With PBE, we obtain for ordered Li9Si2.5Ge1.5 (P3m1) a ρ_calc of 2.010 g/cm^3, a ⟨dNN⟩ of 2.552 Å, an a-axis lattice constant of 4.430 Å, a c lattice constant of 23.49 Å, an average distance between Ge and its 11 nearest neighbours of 2.777 Å and an average distance between Si and its 11 nearest neighbours of 2.766 Å.
Calculations on Tl replacing Hg in ordered Mg0.5Hg0.5Se0.5Te0.5 (R3m) (14.3% Tl-doped) with LAK yield a max. atomic spin moment ms of 0.162 μ_B.
Calculations on a (10-10) slab of cadmoselite (cadmium(II) selenide) (thickness t = 14.9 Å) with PBE+D3(BJ) yield a surface energy of 0.4 J m⁻².
Calculations on Co4Fe (Immm) with PET-OMat-S (machine-learned potential) (remark: without LO-TO splitting) yield a highest Γ-point phonon frequency of 261 cm^-1.